DFT results

La₄Ir₃Zn in Pmm2, +4.5% uniaxial strain along [100] by SG4 -> DOS within ~0.2 eV of E_F 0.668 states/eV per atom, E_strain 8.113 meV per atom, uniaxial stress (+ tensile, − compressive) 2.420 GPa
FeCoSi in P6₃/mmc, on the lattice of FeCoGa by PBEsol -> DOS within ~0.2 eV of E_F 1.108 states/eV per atom, spin polarization near E_F -47.12 %, maximum site-projected spin moment 2.142 μB
Ta₂ReS₃Se₃ in Cm by PBEsol -> DOS within ~0.2 eV of E_F 0.363 states/eV per atom
RuSb in Pnma by HSE06 -> DOS within ~0.2 eV of E_F 0.604 states/eV per atom
NbMo7 in P4/mmm, +3.6% shear strain between [100] and [001] by r2SCAN-L -> DOS within ~0.2 eV of E_F 0.548 states/eV per atom
WRu₂Pt in Amm2, -3% biaxial strain in the (001) plane, other dimensions held by mBEEF -> DOS within ~0.2 eV of E_F 0.622 states/eV per atom, E_strain 65.51 meV per atom, average in-plane normal stress (+ tensile, − compressive) -26.26 GPa
L11 PtCu by LDA -> DOS within ~0.2 eV of E_F 0.398 states/eV per atom, ⟨v_F⟩ 7.823 10⁵ m/s
alpha-Sn in Fd-3m, +3% shear strain between [001] and [110] by PBEsol -> DOS within ~0.2 eV of E_F 0.078 states/eV per atom, E_strain 2.165 meV per atom, stress in shear 0.719 GPa
Ir5CoAl4 in P4/mmm by r²SCAN (remark: doubtful: the cell isn't fully relaxed) -> DOS within ~0.2 eV of E_F 0.441 states/eV per atom, spin polarization near E_F -58.74 %, maximum site-projected spin moment 2.211 μB
HfTiLiCuSn₄ in Pmm2 by rSCAN -> DOS within ~0.2 eV of E_F 0.525 states/eV per atom
Np₂Rh₂Zn in P4/mbm by PBEsol+SOC -> DOS within ~0.2 eV of E_F 2.133 states/eV per atom, maximum site-projected spin moment 2.879 μB, maximum absolute m_orb over all atomic sites 2.515 μB
cubic BaFeO₃ in Pm-3m, -2.4% uniaxial strain along [111] by optPBE-vdW -> DOS within ~0.2 eV of E_F 0.249 states/eV per atom, spin polarization near E_F -23.62 %, maximum site-projected spin moment 2.829 μB, E_strain 6.352 meV per atom, uniaxial stress (+ tensile, − compressive) -6.723 GPa